Simulation summary

- I41/amd TiO₂ (anatase) as a freestanding (101) slab 6 cation layers thick, 2×1 surface cell, unpassivated surfaces, 2 In_Ti and 1 V_O per 39 Å² supercell, dopants in the central layers of the slab: r²SCAN on r²SCAN+rVV10 geometries (remark: not checked against measurements) solution energy (taking up bixbyite In2O3 and giving off rutile TiO2) 1.402 eV per In, magnitude of the change on doping in the vacuum-level step 0.03 eV
- freestanding ZrO₂ membrane with (101) faces and 6 cation layers, derived from the tetragonal P42/nmc polymorph, bare slab with 2 In replacing Zr in the second cation layer and 1 oxygen vacancy per 45 Å² in-plane cell, indices in the 3.6 × 3.6 × 5.2 Å basis: r²SCAN on r²SCAN+rVV10 geometries (remark: not checked against measurements) solution energy (taking up bixbyite In2O3 and giving off monoclinic ZrO2) 0.241 eV per In, change on doping in the vacuum-level step (face near the dopants minus far face) -0.90 eV